{"formula": "amorphous InGaZnO4 generated with a cooling rate of 3 K/ps", "case": "Ga atom (bonded to 4 O; 3.71 Å from the defect) at an O vacancy holding one H (charge -1; as H on metal; the missing O was bonded to 2 In and 1 Zn; nearest metals In at 1.8 Å, In at 1.8 Å, Zn at 2.0 Å, Ga at 3.0 Å and Ga at 3.4 Å)", "xc": "HSE06 on r2SCAN geometries", "remark": "such values missed their lab check; a learned potential made the glass; metals trap two of the electrons, and in HSE06 such forms are almost never as stable as charge +1", "⁷¹Ga quadrupole coupling C_Q (eQV_zz/h) [MHz]": 17.0}